transition-state theory with Eckart tunneling on ωB97M-V//ωB97X-D3(BJ) run on reaction of Rh(CH2CHCH2)3 with N2H4 to form Rh(CH2CHCH2)2(NH2NH) and CH3CHCH2 in the gas phase (remark: this method missed its lab check on rates) finished: log10 of the per-collision reaction probability at 100 °C in the high-pressure limit = -15.6, log10 of the per-collision reaction probability at 200 °C in the high-pressure limit = -13.6, log10 of the per-collision reaction probability at 300 °C in the high-pressure limit = -12.3, log10 of the per-collision reaction probability at 400 °C in the high-pressure limit = -11.3
PBEsol on HSE06 geometries run on β-Ga2O3 in C2/m, W on Ga's site, charge +2, spin 1/2, on the Ga site with 6 O at a mean 2.00 Å, about Cs symmetry, nucleus: O with 1 W at 1.91 Å and 2 Ga at 1.93 Å, 1.91 Å from the atom with the most spin finished: Fermi contact hyperfine coupling a_iso of ¹⁷O = 2.09 MHz, axial component of the ¹⁷O hyperfine tensor, (A∥ − A_iso)/2 = 1.59 MHz, quadrupolar coupling constant χ of oxygen-17 = 3.63 MHz, local spin population from Voronoi analysis = -0.004 electrons
r²SCAN+rVV10 run on a-Si3N4 with an areal density of 4.3 per nm² for NH2 and 4.3 per nm² for NH, reaction [C2H2N3]* + Ru(EtCp)2 → EtCp* + [C2H2N3]Ru(EtCp) (Ru(EtCp)2 = bis(ethylcyclopentadienyl)ruthenium) at a full inhibitor layer of 1,2,4-triazole (bound by triazole + NH2* → C2H2N3* + NH3; 3.4 per nm²), less one molecule per cell,, 1.16 nm² supercell (remark: not checked against measurements; from a constrained structure, not a true saddle; its edge-sharing tetrahedra may be unusually reactive; one patch of a glass that a learned potential made; the slab has a lower form) finished: apparent activation energy relative to the separated reactants = 4.58 eV, ΔE‡ (from the adsorbed state) = 5.70 eV
r²SCAN + Landauer transport run on Mn at the Σ9 (221)[1-10] symmetric tilt grain boundary in fcc Cu, substituting for Cu, 2.61 solute atoms per nm² (remark: this method missed its lab check on pure metals' clean boundaries; the functionals differ widely on the added resistance; what a magnetic solute adds depends strongly on the functional; may not be converged) finished: specific resistance of the spin-up channel = 0.481 fΩ m², spin-down specific resistance = 0.642 fΩ m²
rev-vdW-DF2 run on *SiClOH → *SiOH + *Cl on Mo5Si3(110) (Si-terminated) (remark: not checked against measurements) finished: reaction energy at infinite separation of the adsorbed species = -0.33 eV
DFT-r2SCAN run on amorphous In-Ga-Zn oxide (In:Ga:Zn = 3:1:2), O atom (neighbours Zn at 1.98 Å (which has 4 O), Zn at 1.99 Å (5 O), In at 2.12 Å (6 O), In at 2.26 Å (5 O)), defect-free, quenched sample 6 (remark: not checked against measurements; a learned potential made the glass) finished: initial-state O 1s core-level binding energy shift relative to the O average in the defect-free film = 0.08 eV
HSE06 + Boltzmann transport with a constant relaxation time run on La2NiGa10 in I4/mmm, r2SCAN structure (remark: the same calculation in r2SCAN missed its lab check on Hall coefficients for a constant mean free path; a component's sign depends on the scattering that is assumed; so anisotropic that a polycrystal's value can lie far from the mean) finished: initial slope dρ_H/dB of the ordinary Hall resistivity for B ∥ a at 295 K (negative if electron-like) = 10.8 ×10⁻¹⁰ m³/C, low-field ordinary Hall coefficient RH at 295 K for B ∥ c = 5.15 ×10⁻¹⁰ m³/C, direction-averaged ordinary low-field Hall coefficient RH at 295 K (negative for electrons) = 8.92 ×10⁻¹⁰ m³/C
PBEsol on r²SCAN+rVV10 geometries run on freestanding rutile-type TiO2 (P42/mnm) nanosheet with (001) faces and a thickness of 10 cation layers, 2×2 in-plane cell, uptake of 4 NH3 per face per 84 Å² (remark: not checked against measurements; sensitive to the arrangement of H) finished: absolute electrostatic potential energy difference between the vacuum regions on either side of the slab = 0.01 eV
PBEsol on r²SCAN geometries run on tantalum disilicide (TaSi2) in P6_222, No. 180, migration of the W interstitial (remark: not checked against measurements) finished: migration barrier in all three dimensions = 1.10 eV, formation energy of the highest transition state for W migration, referenced to bulk W = 6.81 eV
RPBE//r²SCAN+rVV10 run on bare TiN(100), reaction Ru(chd)(CO)3 → RuC9H8O3* (in which its C bonds to the surface's N; Ru(chd)(CO)3 = tricarbonyl(1,3-cyclohexadiene)ruthenium), 1.16 nm² cell (remark: r2SCAN+rVV10 missed its lab check on barriers; a structure isn't fully relaxed) finished: ΔE‡ (from the adsorbed state) = 1.00 eV, apparent activation energy relative to the separated reactants = 1.68 eV
LAK run on H_O in the TaN(001)/a-SiO2/TaN(001) stack with 4.0 excess O per nm², interface 1, 2.6 Å from the electrode's outermost plane, site bonded to 1 Si and 1 Ta, 8.0×10¹³ /cm² (remark: one site in one model; only its sign was checked against measurements) finished: electron injection barrier shift (positive = EWF increase) = -0.23 eV
r²SCAN + SOC + Boltzmann transport with a constant mean free path run on Ni2SnP in Pnma, No. 62, r2SCAN-optimized geometry with lattice parameters b < c < a (remark: the same calculation in r2SCAN missed its lab check; so anisotropic that a polycrystal's value can lie far from the mean) finished: initial slope dρ_H/dB of the ordinary Hall resistivity for B ∥ a at 295 K (negative if electron-like) = 4.06 ×10⁻¹⁰ m³/C, 295 K ordinary Hall coeff. (low field, B along b, − for electrons, + for holes) = -1.04 ×10⁻¹⁰ m³/C, low-field ordinary Hall coefficient RH at 295 K for B ∥ c = 1.42 ×10⁻¹⁰ m³/C, direction-averaged ordinary low-field Hall coefficient RH at 295 K (negative for electrons) = 1.48 ×10⁻¹⁰ m³/C
RPBE run on tungsten disilicide (WSi2) in I4/mmm, No. 139, C11b-type, uniaxial deformation normal to the (100) plane, zero transverse strain (remark: past the first instability in r2SCAN) finished: true stress at 18% tensile strain = 39.6 GPa, true stress at 21% tensile strain = 40.0 GPa, true stress at 24% tensile strain = 39.8 GPa, true stress at 27% tensile strain = 39.2 GPa
unimolecular rate theory on r²SCAN-D4//PBE0-D3(BJ) run on gaseous HfI4, at 10 Pa with 100 Pa N2 as the bath gas (remark: the same calculation in ωB97M-V missed its lab check on main-group rates) finished: log k upper limit (base 10, k in s⁻¹) for total one-step unimolecular decomposition at 100 °C = -31.6, log k upper limit (base 10, k in s⁻¹) for total one-step unimolecular decomposition at 200 °C = -21.5, log k upper limit (base 10, k in s⁻¹) for total one-step unimolecular decomposition at 300 °C = -15.2, log k upper limit (base 10, k in s⁻¹) for total one-step unimolecular decomposition at 400 °C = -11.0
transition-state theory on rev-vdW-DF2//r²SCAN+rVV10 run on bare Ru(0001) surface, reaction Ru(dmbd)(CO)3 → C9H9O3Ru* + H* (by C-H scission; Ru(dmbd)(CO)3 = tricarbonyl(2,3-dimethylbutadiene)ruthenium) at a full inhibitor layer of 3-hexyne (bound by hexyne → C6H9* + ½ H2; 3.2 per nm²), 1.57 nm² slab cell, gas phase at 10 Pa (remark: not checked against measurements; a product has no bond to the surface, and might desorb; assumes that the H is carried off; the inhibitors move aside, over an unknown barrier; with estimated vibrations) finished: log10(r_net / s⁻¹) per site at 150 °C, competing reactions neglected = -24.5, log10(r_net / s⁻¹) per site at 250 °C, competing reactions neglected = -20.4, log10(r_net / s⁻¹) per site at 350 °C, competing reactions neglected = -17.5
rev-vdW-DF2 run on subsurface F interstitial in NiSi(111) (Ni/Si termination), axes b < a < c, 1.3 F atoms/nm², most stable site up to 2.15 Å deep (remark: a host atom moved far off its site; metastable, as a structure with a displaced host atom lies lower) finished: maximum host-atom displacement = 1.49 Å, elastic energy of the host crystal = 1.96 eV